compound & space group & system & functional & remark & result \\
\hline
SnIn₃ & P6₃/mmc & - & MACE-MPA-0 (machine-learned potential) & without LO-TO splitting & highest Γ-point phonon frequency 96 cm^-1 \\
ordered K₃Zn₀.₅Cd₀.₅H₅ & I4̄2m & -1% (001) biaxial strain & HSE06@PBE & - & calculated E_g^dir 4.720 eV \\
SnCuNiPd & Pmmm & [001]–[010] shear strain: +1.2% & DFT-PBEsol & - & softest optical mode frequency at q = 0 (negative if unstable) 114.5 cm^-1 \\
A15 Nb₃Si & Pm3̄n & [001] axis strained uniaxially by +1.6% & DFT (r2SCAN) & - & DOS within ~0.2 eV of E_F 1.182 states/eV per atom; uniaxial stress (tension positive) 2.603 GPa \\